{"compound": "CH3NHCH2* → CH3NHCH* + H* on Al/Co-terminated CoAl(110)", "method": "harmonic transition-state theory on optB88-vdW//rev-vdW-DF2", "remark": "the same calculation in rev-vdW-DF2 missed its lab check on barriers", "200 °C forward rate constant, log10(k/s⁻¹)": 11.3, "300 °C forward rate constant, log10(k/s⁻¹)": 11.6, "400 °C forward rate constant, log10(k/s⁻¹)": 11.9, "300 °C reverse rate constant per site at unit coverages, log10(k/s⁻¹)": 8.1}
{"compound": "reaction RhCl(CO)2* + AlH2* → Rh(CO)2* + AlH2Cl* on the Al/Rh-terminated RhAl(110) surface", "method": "harmonic transition-state theory on optB88-vdW//rev-vdW-DF2", "remark": "the same calculation in rev-vdW-DF2 missed its lab check on barriers; the saddle is only one stage's, and another may be higher; DFT didn't follow the whole path; the saddle is mainly another motion than the bond's breaking", "base-10 logarithm of the per-site forward rate constant in s⁻¹ at 200 °C and unit coverages": 10.2, "base-10 logarithm of the per-site forward rate constant in s⁻¹ at 300 °C and unit coverages": 10.7, "base-10 logarithm of the per-site forward rate constant in s⁻¹ at 400 °C and unit coverages": 11.1, "300 °C reverse rate constant per site at unit coverages, log10(k/s⁻¹)": -1.4}
{"compound": "reaction Ir(EtCp)(cod)* → Ir(EtCp)* + cod* on Ir(111)", "system": "cod: 1,5-cyclooctadiene", "method": "harmonic transition-state theory on r2SCAN+rVV10//rev-vdW-DF2", "remark": "the same calculation in rev-vdW-DF2 missed its lab check on barriers; DFT didn't follow the whole path", "200 °C forward rate constant, log10(k/s⁻¹)": -2.1, "300 °C forward rate constant, log10(k/s⁻¹)": 0.6, "400 °C forward rate constant, log10(k/s⁻¹)": 2.5, "300 °C reverse rate constant per site at unit coverages, log10(k/s⁻¹)": -22.2, "log10 of the reactive sticking coefficient at 300 °C": -3.4}
{"compound": "breakdown of CCO already adsorbed on molybdenum (321) into CO* and adsorbed C", "method": "harmonic transition-state theory on RPBE//rev-vdW-DF2", "200 °C forward rate constant, log10(k/s⁻¹)": 4.3, "300 °C forward rate constant, log10(k/s⁻¹)": 5.8, "400 °C forward rate constant, log10(k/s⁻¹)": 6.9, "300 °C reverse rate constant per site at unit coverages, log10(k/s⁻¹)": 5.0}
{"compound": "decomposition SiF3I* → SiF2I* + F* over Ni-terminated δ-Ni2Si(100), indexed with b < a < c", "method": "harmonic transition-state theory on RPBE//rev-vdW-DF2", "remark": "DFT didn't follow the whole path", "200 °C forward rate constant, log10(k/s⁻¹)": 1.9, "300 °C forward rate constant, log10(k/s⁻¹)": 3.7, "400 °C forward rate constant, log10(k/s⁻¹)": 5.0, "log10 of the reactive sticking coefficient at 300 °C": -12.2}
{"compound": "the reaction MoO(HCl)(NH)Cl2* → MoO(NH)Cl2* + HCl* on Mo/N-terminated β-Mo2N(001)", "method": "harmonic transition-state theory on r2SCAN+rVV10//rev-vdW-DF2", "remark": "the same calculation in rev-vdW-DF2 missed its lab check on barriers; only an estimate, as no saddle converged", "200 °C forward rate constant, log10(k/s⁻¹)": 9.8, "300 °C forward rate constant, log10(k/s⁻¹)": 10.3, "400 °C forward rate constant, log10(k/s⁻¹)": 10.7}
{"compound": "dissociation of adsorbed TiI2 into adsorbed TiI and adsorbed I on the Si-terminated (021) surface of C49-TiSi2 (indexed with a < c < b)", "method": "harmonic transition-state theory on RPBE//rev-vdW-DF2", "200 °C forward rate constant, log10(k/s⁻¹)": 7.5, "300 °C forward rate constant, log10(k/s⁻¹)": 8.4, "400 °C forward rate constant, log10(k/s⁻¹)": 9.0, "300 °C reverse rate constant per site at unit coverages, log10(k/s⁻¹)": 6.8}
{"compound": "the reaction Co(iPr-amd)* → Co(CH3CH(CH3)NC(CH3)NC(CH3)CH3)* + H* on Co/Si-terminated CoSi(100)", "system": "iPr-amd: N,N'-diisopropylacetamidinate", "method": "harmonic transition-state theory on r2SCAN+rVV10//rev-vdW-DF2", "remark": "the same calculation in rev-vdW-DF2 missed its lab check on barriers; the energy of spin polarization is rev-vdW-DF2's; the barrier may be too low, as DFT didn't follow the whole path; the slab's lower magnetic state isn't used", "200 °C forward rate constant, log10(k/s⁻¹)": 1.3, "300 °C forward rate constant, log10(k/s⁻¹)": 3.4, "400 °C forward rate constant, log10(k/s⁻¹)": 4.9, "300 °C reverse rate constant per site at unit coverages, log10(k/s⁻¹)": 3.3}
{"compound": "SiCl3I(ads) → SiCl3(ads) + I(ads) on Si-terminated IrSi(011) (axes b < a < c)", "method": "harmonic transition-state theory on RPBE//rev-vdW-DF2", "remark": "the reactant is unbound in this method, so this means little", "200 °C forward rate constant, log10(k/s⁻¹)": 8.3, "300 °C forward rate constant, log10(k/s⁻¹)": 9.1, "400 °C forward rate constant, log10(k/s⁻¹)": 9.6}
{"compound": "Co(CH2CCH2)(CO)3(a) → Co(CH2CCH2)(CO)2(a) + CO(a) on the cobalt (0001) surface", "method": "harmonic transition-state theory on optB88-vdW//rev-vdW-DF2", "remark": "the same calculation in rev-vdW-DF2 missed its lab check on barriers", "200 °C forward rate constant, log10(k/s⁻¹)": 11.9, "300 °C forward rate constant, log10(k/s⁻¹)": 12.1, "400 °C forward rate constant, log10(k/s⁻¹)": 12.3, "300 °C reverse rate constant per site at unit coverages, log10(k/s⁻¹)": 9.1}
{"compound": "CHCHC(a) → CHC(a) + CH(a) on the ruthenium (10-15) surface", "method": "harmonic transition-state theory on rev-vdW-DF2", "remark": "this method missed its lab check on barriers", "200 °C forward rate constant, log10(k/s⁻¹)": 0.1, "300 °C forward rate constant, log10(k/s⁻¹)": 2.4, "400 °C forward rate constant, log10(k/s⁻¹)": 4.0, "300 °C reverse rate constant per site at unit coverages, log10(k/s⁻¹)": -2.2}
{"compound": "reaction Al(N(CH3)2)2(EtCp)* → Al(N(CH3)2)2* + (EtCp)* on Al/Ir-terminated IrAl(110)", "method": "harmonic transition-state theory on rev-vdW-DF2", "remark": "this method missed its lab check on barriers", "200 °C forward rate constant, log10(k/s⁻¹)": 6.7, "300 °C forward rate constant, log10(k/s⁻¹)": 8.0, "400 °C forward rate constant, log10(k/s⁻¹)": 8.9, "300 °C reverse rate constant per site at unit coverages, log10(k/s⁻¹)": 2.2, "log10 of the reactive sticking coefficient at 300 °C": 0.0}
{"compound": "the reaction CC(O)O* → CCO* + O* on Cu(111)", "method": "harmonic transition-state theory on rev-vdW-DF2", "remark": "this method missed its lab check on barriers", "200 °C forward rate constant, log10(k/s⁻¹)": 9.5, "300 °C forward rate constant, log10(k/s⁻¹)": 10.1, "400 °C forward rate constant, log10(k/s⁻¹)": 10.5, "300 °C reverse rate constant per site at unit coverages, log10(k/s⁻¹)": 2.4}
{"compound": "decomposition of adsorbed Ni(CH2CHCH2)(CH2CHCH) to adsorbed Ni(CH2CHCH2) and adsorbed CH2CHCH on Al/Ni-terminated NiAl(110)", "method": "harmonic transition-state theory on rev-vdW-DF2", "remark": "this method missed its lab check on barriers; the saddle has no imaginary mode on a rigid slab", "200 °C forward rate constant, log10(k/s⁻¹)": 6.5, "300 °C forward rate constant, log10(k/s⁻¹)": 7.6, "400 °C forward rate constant, log10(k/s⁻¹)": 8.4, "300 °C reverse rate constant per site at unit coverages, log10(k/s⁻¹)": 8.6}
{"compound": "conversion of adsorbed Ti(N(CH3)2)2Cl2 and AlH3 species into adsorbed Ti(N(CH3)2)2Cl and AlH3Cl species on Al3Ti(110) with Al termination", "method": "harmonic transition-state theory on r2SCAN+rVV10//rev-vdW-DF2", "remark": "the same calculation in rev-vdW-DF2 missed its lab check on barriers", "base-10 logarithm of the per-site forward rate constant in s⁻¹ at 200 °C and unit coverages": 6.0, "base-10 logarithm of the per-site forward rate constant in s⁻¹ at 300 °C and unit coverages": 7.3, "base-10 logarithm of the per-site forward rate constant in s⁻¹ at 400 °C and unit coverages": 8.2, "300 °C reverse rate constant per site at unit coverages, log10(k/s⁻¹)": 5.0}
{"compound": "Si2H6_ad → SiH3SiH2_ad + H_ad on RhSi(011) (MnP-type, Si-terminated, axes b < a < c)", "method": "harmonic transition-state theory on r2SCAN+rVV10//rev-vdW-DF2", "remark": "the same calculation in rev-vdW-DF2 missed its lab check on barriers; no saddle, as the path falls straight to the products", "200 °C forward rate constant, log10(k/s⁻¹)": 11.6, "300 °C forward rate constant, log10(k/s⁻¹)": 11.9, "400 °C forward rate constant, log10(k/s⁻¹)": 12.1, "log10 of the reactive sticking coefficient at 300 °C": 0.0}
{"compound": "reaction Al(iPr-amd)* → Al* + iPr-amd* on Al-terminated θ-CuAl2(001)", "system": "iPr-amd: N,N'-diisopropylacetamidinate", "method": "harmonic transition-state theory on optB88-vdW//rev-vdW-DF2", "remark": "the same calculation in rev-vdW-DF2 missed its lab check on barriers; no saddle, as the path falls straight to the products", "200 °C forward rate constant, log10(k/s⁻¹)": 9.1, "300 °C forward rate constant, log10(k/s⁻¹)": 9.9, "400 °C forward rate constant, log10(k/s⁻¹)": 10.5, "300 °C reverse rate constant per site at unit coverages, log10(k/s⁻¹)": 5.9}
{"compound": "SiH2F(ads) → SiH2(ads) + F(ads) on Si-terminated NiSi2(111)", "method": "harmonic transition-state theory on r2SCAN+rVV10//rev-vdW-DF2", "remark": "the same calculation in rev-vdW-DF2 missed its lab check on barriers", "200 °C forward rate constant, log10(k/s⁻¹)": 2.8, "300 °C forward rate constant, log10(k/s⁻¹)": 4.4, "400 °C forward rate constant, log10(k/s⁻¹)": 5.6, "300 °C reverse rate constant per site at unit coverages, log10(k/s⁻¹)": 3.3}
{"compound": "SiCl2OH* → SiCl2* + OH* on Si-terminated tetragonal WSi2(112)", "method": "harmonic transition-state theory on r2SCAN+rVV10//rev-vdW-DF2", "remark": "the same calculation in rev-vdW-DF2 missed its lab check on barriers; no saddle, as the path falls straight to the products", "200 °C forward rate constant, log10(k/s⁻¹)": 12.4, "300 °C forward rate constant, log10(k/s⁻¹)": 12.4, "400 °C forward rate constant, log10(k/s⁻¹)": 12.5, "300 °C reverse rate constant per site at unit coverages, log10(k/s⁻¹)": 10.2}
{"compound": "fragmentation of adsorbed Al(C2H5)I2 into AlI2 and C2H5 adspecies on Al-terminated Al3Ta(110)", "method": "harmonic transition-state theory on optB88-vdW//rev-vdW-DF2", "remark": "the same calculation in rev-vdW-DF2 missed its lab check on barriers", "200 °C forward rate constant, log10(k/s⁻¹)": 4.9, "300 °C forward rate constant, log10(k/s⁻¹)": 6.2, "400 °C forward rate constant, log10(k/s⁻¹)": 7.2, "300 °C reverse rate constant per site at unit coverages, log10(k/s⁻¹)": 9.4, "log10 of the reactive sticking coefficient at 300 °C": 0.0}
{"compound": "the reaction CFO* → CF* + O* on W(110)", "method": "harmonic transition-state theory on rev-vdW-DF2", "remark": "this method missed its lab check on barriers", "200 °C forward rate constant, log10(k/s⁻¹)": 10.8, "300 °C forward rate constant, log10(k/s⁻¹)": 11.2, "400 °C forward rate constant, log10(k/s⁻¹)": 11.5, "300 °C reverse rate constant per site at unit coverages, log10(k/s⁻¹)": -4.2}
{"compound": "reaction Rh(cod)(Cp)* → Rh(cyclo[CCHCHCHCH])(cod)* + H* on Rh(111) precovered with 5.7 NH per nm²", "system": "1.57 nm² cell, cod: 1,5-cyclooctadiene", "method": "harmonic transition-state theory on rev-vdW-DF2", "remark": "this method missed its lab check on clean surfaces' barriers; may be too fast, as any rise to the separated fragments isn't counted", "200 °C forward rate constant, log10(k/s⁻¹)": 5.2, "300 °C forward rate constant, log10(k/s⁻¹)": 6.5, "400 °C forward rate constant, log10(k/s⁻¹)": 7.5}
{"compound": "SiHOC(CH3)(CHC(CH3)(O))* → SiH* + acac* on Ni(111)", "system": "acac: acetylacetonate", "method": "harmonic transition-state theory on rev-vdW-DF2", "remark": "this method missed its lab check on barriers", "200 °C forward rate constant, log10(k/s⁻¹)": 5.1, "300 °C forward rate constant, log10(k/s⁻¹)": 6.5, "400 °C forward rate constant, log10(k/s⁻¹)": 7.5, "300 °C reverse rate constant per site at unit coverages, log10(k/s⁻¹)": 9.8}
{"compound": "Langmuir–Hinshelwood step H* + Ti(CH3CH(CH3)O)(NH)* → CH3CH(CH3)OH* + Ti(NH)* on TiN(100) (N/Ti-terminated)", "method": "harmonic transition-state theory on rev-vdW-DF2", "remark": "this method missed its lab check on barriers; the saddle is only one stage's, and another may be higher; DFT didn't follow the whole path", "base-10 logarithm of the per-site forward rate constant in s⁻¹ at 200 °C and unit coverages": -9.3, "base-10 logarithm of the per-site forward rate constant in s⁻¹ at 300 °C and unit coverages": -5.2, "base-10 logarithm of the per-site forward rate constant in s⁻¹ at 400 °C and unit coverages": -2.4, "300 °C reverse rate constant per site at unit coverages, log10(k/s⁻¹)": 11.1}